Simulation summary

Formula  System  Theory  Remark  Result
(111) surface of iridium with 25% of its fcc hollows occupied by oxygen in a 2×2 superstructure  N atom (bonded to H and 2 C, and to Ir of the surface) of intact adsorbed HNEtMe, coverage 0.98 × 10¹⁴ cm⁻²  r²SCAN ΔSCF on r²SCAN+rVV10 geometries  its lab check passed, but had no case like this  binding energy of the N 1s photoemission line (zero at the Fermi level, calibrated using one measured line) 399.64 eV
monoclinic HfO2 (-111) surface after fluorination (18.3 × 10¹⁴ F atoms/cm²)  N atom (bonded to H and 2 C, and to Hf of the surface) of intact adsorbed HNMe2, coverage 0.76 × 10¹⁴ cm⁻²  PBEsol ΔSCF on r²SCAN+rVV10 geometries  its lab check passed, but had no case like this; the surface is metastable, as it has a lower form; a bond of the surface opens  N 1s core-level binding energy (CLBE, from the surface's pre-adsorption vacuum level, aligned to one measured peak) 406.19 eV
bare (001) surface of C54-TiSi2  N atom (bonded to C and W, and to Ti of the surface) of intact adsorbed W(NtBu)2(NMe2)2, coverage 0.64 × 10¹⁴ cm⁻²  PBEsol ΔSCF on r²SCAN+rVV10 geometries  its lab check passed, but had no case like this; the thin slab distorts; the surface is metastable, as it has a lower form; partly dissociated, with a bond stretched by over 18%; a bond of the surface opens  binding energy of the N 1s photoemission line (zero at the Fermi level, calibrated using one measured line) 396.65 eV
hydroxylated m-ZrO2(-111) at a bridging OH coverage of 4.5 nm⁻²  N atom (bonded to 2 C and Zr, and to Zr of the surface; one of 2 alike) of intact adsorbed ZrCp(NMe2)3, coverage 0.75 × 10¹⁴ cm⁻²  PBEsol ΔSCF on r²SCAN+rVV10 geometries  its lab check passed, but had no case like this; partly dissociated, with a bond stretched by over 18%; a bond of the surface opens  N 1s core-level binding energy (CLBE, from the surface's pre-adsorption vacuum level, aligned to one measured peak) 402.66 eV